r2SCAN ΔSCF gives an O atom (neighbours In at 2.07 Å (which has 4 O), Zn at 2.12 Å (4 O), In at 2.14 Å (5 O), In at 2.18 Å (5 O); 2.53 Å from the defect) at an O vacancy holding one H (charge +1; as H on metal; the missing O was bonded to 1 In, 1 Ga and 1 Zn; nearest metals Ga at 1.7 Å, Zn at 2.0 Å, In at 2.3 Å, Ga at 2.8 Å and Ga at 3.3 Å) in amorphous InGaZnO4 of low density (5.53 g/cm³) (remark: not checked against measurements; a learned potential made the glass; includes a lasting rearrangement of the glass; without the cell's charged background, about 0.2 eV higher per unit of positive charge) a ΔE_B(O 1s) with respect to the pristine-film O average of 0.47 eV.

r2SCAN ΔSCF on r2SCAN+rVV10 geometries gives an O atom (in C10H25HfN2O; bonded to C and Hf; accepting an H bond from O) of the adsorbed product of the step O-Hf(NEtMe)3* + tBuOH → O-Hf(NEtMe)2(OtBu)* + HNEtMe (earlier: Hf(NEtMe)4 binds at O-H and loses NEtMe as HNEtMe) on (101) surface of α-cristobalite SiO2 with a single-silanol density of 4.9 nm⁻² (coverage 0.61 per nm²) (remark: not checked against measurements; the product may have lower forms) a core-level O 1s binding-energy shift (relative to O bonded to H and C in gaseous tBuOH) of -1.97 eV, an initial-state part of the O 1s shift (relative to O bonded to H and C in gaseous tBuOH) of 0.07 eV and a final-state (screening) part of the O 1s shift (relative to O bonded to H and C in gaseous tBuOH) of -2.04 eV.